First-principles data

## V3Cr4 (R-3), external pressure of 2.5 GPa
PBEsol results
N(E) within ~0.4 eV of EF: 0.840 states/eV per atom

## Ba3Ag2Bi4 (C2/m)
WC results
remark: doubtful: it includes the strain energy of another functional's geometry
E_form: -0.62 eV/atom

## TiW3Co8 (P-4m2)
PBEsol results
net magnetization: 0.20 μB per atom

## ordered MgGa0.5Al1.5O4 (R3m), +2.4% (10-10) biaxial strain, out-of-plane dimension fixed
r²SCAN results
theoretical direct band gap: 3.758 eV